Simulation summary

At the r²SCAN level, the Zr₄HO(110) surface in I4₁md, tetragonal shows an electron work function of 3.96 eV.